DFT results

derived from HSE06, and from the study of a defect (r2SCAN, against HSE06's band edges) predicts that the H_i defect in orthorhombic Li3O4V [Pmn21] has a H⁺ formation energy at the hydrogen donor level of 2.07 eV. derived from HSE06, and from the study of a defect (r2SCAN, against HSE06's band edges, with one trapped carrier's self-interaction removed), and from the study of a defect (r2SCAN, against HSE06's band edges) gives interstitial H in HfTiO4 [I41md] a H⁺ formation energy at the hydrogen donor level of 1.41 eV. derived from HSE06, and from the study of a defect (r2SCAN, against HSE06's band edges) predicts that the H_i defect in columbite CaNb2O6 has a H⁺ formation energy at the hydrogen donor level of 1.77 eV. derived from HSE06, and from a hydrogen-like model (on r2SCAN's band mass), and from the study of a defect (r2SCAN, against HSE06's band edges) predicts that the H_i defect in rhombohedral InLiO2 [R-3m] has a H⁺ formation energy at the hydrogen donor level of 1.78 eV. derived from HSE06, and from the study of a defect (r2SCAN, against HSE06's band edges) predicts that the H_i defect in monoclinic O7Ta2Zr [C2/c] has a H⁺ formation energy at the hydrogen donor level of 1.89 eV. derived from HSE06, and from the study of a defect (r2SCAN, against HSE06's band edges) predicts that the H_i defect in tetragonal Au2BaO4 [I41/a] has a H⁺ formation energy at the hydrogen donor level of 1.36 eV. derived from HSE06, and from the study of a defect (r2SCAN, against HSE06's band edges) gives the H_i defect in hexagonal AlInO3 [P63/mmc] a H⁺ formation energy at the hydrogen donor level of 2.33 eV.